Simulation summary

[RPBE] P substituting for Ru at the Σ7 (321)[-111] symmetric tilt grain boundary in CsCl-type RuAl, one solute atom per 1.00 nm² (remark: not checked against measurements): lowest segregation energy, referenced to a substitutional site in bulk RuAl (negative values favour segregation) = -1.22 eV
[DFT-r2SCAN] Si substituting for Ru at the coincidence interface of RuAl(110) with Ti-terminated TiN(111), substituting on the most compressed Ru site, one solute atom per 1.64 nm², matched at 13:21 surface cells, rotated by 11.3°, TiN strained by 1.7% and -1.2% (remark: not checked against measurements; an idealized interface, with no sites tried inside the TiN): ΔE_seg from a substitutional site in bulk RuAl (negative = attractive) = 0.13 eV